We ran PBEsol on HSE06 geometries on the model's only O atom bonded to one Hf and one Si in the amorphous Hf0.5Zr0.5O2 in a stack of Hf0.5Zr0.5O2 on SiO2/Si(001) (remark: atoms' shifts narrowly missed their lab check; one small model of the interface; includes this model's interface dipole) and found that its initial-state O 1s binding-energy shift (relative to the mean line inside the amorphous SiO2 on the channel's upper face) is -0.11 eV.

When an O atom (bonded to 4 Zn; 2.83 Å from the defect) at an O vacancy holding one H (charge -1; as H on metal; the missing O was bonded to 1 In and 3 Zn; nearest metals Zn at 1.5 Å, Zn at 1.8 Å, In at 2.0 Å, Zn at 2.5 Å and Zn at 3.1 Å) in a-InZnO (In:Zn = 1:3) is calculated with DFT-r2SCAN (remark: not checked against measurements; a learned potential made the glass; it may ionize in a larger cell; metals trap two of the electrons, and in HSE06 such forms are almost never as stable as charge +1; without the cell's charged background, about 0.2 eV higher per unit of positive charge; with the core hole its sign may differ), the O 1s BE shift (initial state only) vs. mean O BE of the defect-free film is 0.02 eV and the defect-induced initial-state shift in the O 1s binding energy of the same atom is -0.08 eV.

We ran DFT-r2SCAN on an O atom (bonded to 3 In and 1 Zn; 3.43 Å from the defect) at an O vacancy holding two H (charge +2; as one H on metal and a hydroxyl; the missing O was bonded to 1 In and 2 Ga; nearest metals Ga at 1.9 Å, Ga at 2.1 Å, In at 2.3 Å, Zn at 2.9 Å and Zn at 3.1 Å) in amorphous InGaZnO4 (remark: not checked against measurements; a learned potential made the glass; includes a lasting rearrangement of the glass; without the cell's charged background, about 0.2 eV higher per unit of positive charge; with the core hole its sign may differ) and found that its O 1s BE shift (initial state only) vs. mean O BE of the defect-free film is -0.13 eV and its defect-induced initial-state shift in the O 1s binding energy of the same atom is 0.14 eV.

We ran DFT-r2SCAN on an O atom (bonded to 4 In; 3.50 Å from the defect) at interstitial H (charge -1; as a hydroxyl; nearest metals In at 2.6 Å, In at 2.6 Å, Zn at 2.7 Å, In at 2.8 Å and In at 2.8 Å) in amorphous InGaZnO_x (In/Ga/Zn molar ratio 4/1/1) (remark: not checked against measurements; a learned potential made the glass; metals trap two of the electrons, and in HSE06 such forms are almost never as stable as charge +1; without the cell's charged background, about 0.2 eV higher per unit of positive charge; with the core hole its sign may differ) and found that its O 1s BE shift (initial state only) vs. mean O BE of the defect-free film is 0.28 eV and its defect-induced initial-state shift in the O 1s binding energy of the same atom is 0.20 eV.

When an O atom (neighbours Ga at 1.86 Å (which has 4 O), Zn at 2.04 Å (4 O), In at 2.13 Å (4 O), In at 2.46 Å (6 O); 2.4 Å from the defect) at an O vacancy holding one H (charge +1; as H on metal; the missing O was bonded to 1 In, 1 Ga and 2 Zn; nearest metals Zn at 2.0 Å, Zn at 2.0 Å, In at 2.2 Å, Ga at 2.5 Å and Zn at 3.4 Å) in amorphous In-Ga-Zn oxide (In:Ga:Zn = 1:1:2) is calculated with DFT-r2SCAN (remark: not checked against measurements; a learned potential made the glass; without the cell's charged background, about 0.2 eV higher per unit of positive charge; with the core hole its sign may differ), the O 1s BE shift (initial state only) vs. mean O BE of the defect-free film is 0.74 eV and the defect-induced initial-state shift in the O 1s binding energy of the same atom is 0.59 eV.

When an O atom (bonded to 1 In and 2 Zn; 3.29 Å from the defect) at interstitial H (charge +1; as a hydroxyl; nearest metals Zn at 2.6 Å, In at 2.7 Å, Zn at 2.8 Å, In at 2.9 Å and In at 3.2 Å) in a-InZnO (In:Zn = 5:1) is calculated with DFT-r2SCAN (remark: not checked against measurements; a learned potential made the glass; without the cell's charged background, about 0.2 eV higher per unit of positive charge; with the core hole its sign may differ), the O 1s BE shift (initial state only) vs. mean O BE of the defect-free film is -0.21 eV and the defect-induced initial-state shift in the O 1s binding energy of the same atom is 0.21 eV.

We ran DFT-r2SCAN on an O atom (bonded to 2 In and 2 Ga; 4.00 Å from the defect) at interstitial H (charge -1; as a hydroxyl; nearest metals Ga at 2.4 Å, Ga at 2.4 Å, Ga at 2.4 Å, Ga at 2.5 Å and Ga at 2.8 Å) in amorphous InGaZnO_x (In/Ga/Zn molar ratio 1/4/1) (remark: not checked against measurements; a learned potential made the glass; it may ionize in a larger cell; metals trap two of the electrons, and in HSE06 such forms are almost never as stable as charge +1; without the cell's charged background, about 0.2 eV higher per unit of positive charge; with the core hole its sign may differ) and found that its O 1s BE shift (initial state only) vs. mean O BE of the defect-free film is 0.70 eV and its defect-induced initial-state shift in the O 1s binding energy of the same atom is 0.13 eV.

When an O atom (bonded to 1 In and 2 Ga; 3.62 Å from the defect) at an O vacancy holding one H (charge -1; as H on metal; the missing O was bonded to 1 In and 2 Ga; nearest metals In at 1.5 Å, Ga at 1.7 Å, Ga at 2.7 Å, Ga at 3.5 Å and In at 3.7 Å) in amorphous In-Ga oxide (In:Ga = 1:1) is calculated with DFT-r2SCAN (remark: not checked against measurements; a learned potential made the glass; metals trap two of the electrons, and in HSE06 such forms are almost never as stable as charge +1; without the cell's charged background, about 0.2 eV higher per unit of positive charge; with the core hole its sign may differ), the O 1s BE shift (initial state only) vs. mean O BE of the defect-free film is 0.31 eV and the defect-induced initial-state shift in the O 1s binding energy of the same atom is -0.11 eV.

When an O atom (bonded to 3 In and 1 Zn; 3.15 Å from the defect) at an O vacancy holding one H (charge +1; as H on metal; the missing O was bonded to 1 In and 3 Zn; nearest metals Zn at 1.7 Å, In at 2.2 Å, Zn at 2.4 Å, Zn at 2.5 Å and In at 3.3 Å) in amorphous In-Zn oxide (In:Zn = 1:1) is calculated with DFT-r2SCAN (remark: not checked against measurements; a learned potential made the glass; without the cell's charged background, about 0.2 eV higher per unit of positive charge; with the core hole its sign may differ), the O 1s BE shift (initial state only) vs. mean O BE of the defect-free film is 0.35 eV and the defect-induced initial-state shift in the O 1s binding energy of the same atom is 0.00 eV.

When an O atom (bonded to 1 In, 1 Ga and 1 Zn; 3.60 Å from the defect) at an O vacancy holding one H (charge -1; as H on metal; the missing O was bonded to 1 In, 1 Ga and 2 Zn; nearest metals Ga at 1.5 Å, In at 1.9 Å, Zn at 2.2 Å, In at 3.0 Å and In at 3.6 Å) in amorphous InGaZnO_x (In/Ga/Zn molar ratio 2/1/2) is calculated with DFT-r2SCAN (remark: not checked against measurements; a learned potential made the glass; metals trap two of the electrons, and in HSE06 such forms are almost never as stable as charge +1; without the cell's charged background, about 0.2 eV higher per unit of positive charge; with the core hole its sign may differ), the O 1s BE shift (initial state only) vs. mean O BE of the defect-free film is -0.10 eV and the defect-induced initial-state shift in the O 1s binding energy of the same atom is -0.07 eV.

When an O atom (bonded to 4 Zn; 2.08 Å from the defect) at interstitial H (charge +1; as a hydroxyl; nearest metals Zn at 2.3 Å, Zn at 2.4 Å, Zn at 2.5 Å, Zn at 2.6 Å and In at 2.7 Å) in amorphous In-Ga-Zn oxide (In:Ga:Zn = 1:1:4) is calculated with DFT-r2SCAN (remark: not checked against measurements; a learned potential made the glass; without the cell's charged background, about 0.2 eV higher per unit of positive charge; with the core hole its sign may differ), the O 1s BE shift (initial state only) vs. mean O BE of the defect-free film is -0.47 eV and the defect-induced initial-state shift in the O 1s binding energy of the same atom is 0.11 eV.

We ran DFT-r2SCAN on an O atom (bonded to 4 In; 3.66 Å from the defect) at interstitial H (charge +1; as a hydroxyl; nearest metals Ga at 2.5 Å, Zn at 2.6 Å, In at 2.7 Å, Zn at 2.8 Å and In at 3.0 Å) in amorphous In-Ga-Zn oxide (In:Ga:Zn = 2:1:1) (remark: not checked against measurements; a learned potential made the glass; includes a lasting rearrangement of the glass; without the cell's charged background, about 0.2 eV higher per unit of positive charge; with the core hole its sign may differ) and found that its O 1s BE shift (initial state only) vs. mean O BE of the defect-free film is -0.02 eV and its defect-induced initial-state shift in the O 1s binding energy of the same atom is 0.21 eV.

We ran DFT-r2SCAN on an O atom (bonded to 3 In and 1 Zn; 3.29 Å from the defect) at an O vacancy (charge 0; the missing O was bonded to 3 In and 1 Zn; nearest metals Zn at 1.8 Å, In at 2.1 Å, In at 2.6 Å, In at 2.7 Å and Ga at 3.1 Å) in amorphous InGaZnO_x (In/Ga/Zn molar ratio 4/2/3) (remark: not checked against measurements; a learned potential made the glass; with the core hole its sign may differ) and found that its O 1s BE shift (initial state only) vs. mean O BE of the defect-free film is 0.27 eV and its defect-induced initial-state shift in the O 1s binding energy of the same atom is 0.15 eV.

When an O atom (bonded to 1 Ga and 3 Zn; 3.68 Å from the defect) at interstitial H (charge -1; as a hydroxyl; nearest metals Zn at 2.4 Å, Zn at 2.4 Å, Zn at 2.4 Å, Ga at 2.9 Å and Zn at 2.9 Å) in amorphous Ga-Zn oxide (Ga:Zn = 1:5) is calculated with DFT-r2SCAN (remark: not checked against measurements; a learned potential made the glass; metals trap two of the electrons, and in HSE06 such forms are almost never as stable as charge +1; without the cell's charged background, about 0.2 eV higher per unit of positive charge; with the core hole its sign may differ), the O 1s BE shift (initial state only) vs. mean O BE of the defect-free film is 0.10 eV and the defect-induced initial-state shift in the O 1s binding energy of the same atom is -0.47 eV.

We ran DFT-r2SCAN on an O atom (bonded to 2 In and 1 Zn; 3.11 Å from the defect) at interstitial H (charge -1; as H on metal; nearest metals In at 1.9 Å, In at 2.0 Å, In at 2.7 Å, Zn at 2.9 Å and In at 3.2 Å) in amorphous InGaZnO_x (In/Ga/Zn molar ratio 3/1/1) (remark: not checked against measurements; a learned potential made the glass; usually not the lowest form at this charge; includes a lasting rearrangement of the glass; without the cell's charged background, about 0.2 eV higher per unit of positive charge; with the core hole its sign may differ) and found that its O 1s BE shift (initial state only) vs. mean O BE of the defect-free film is -0.84 eV and its defect-induced initial-state shift in the O 1s binding energy of the same atom is -0.23 eV.

When an O atom (bonded to 4 In; to 3 In without the defect; 3.77 Å from the defect) at an O vacancy (charge +2; the missing O was bonded to 3 In; nearest metals In at 2.1 Å, In at 2.4 Å, In at 2.5 Å, Ga at 3.1 Å and Zn at 3.5 Å) in amorphous InGaZnO_x (In/Ga/Zn molar ratio 5/1/3) is calculated with DFT-r2SCAN (remark: not checked against measurements; a learned potential made the glass; without the cell's charged background, about 0.2 eV higher per unit of positive charge; with the core hole its sign may differ), the O 1s BE shift (initial state only) vs. mean O BE of the defect-free film is -0.04 eV and the defect-induced initial-state shift in the O 1s binding energy of the same atom is 0.50 eV.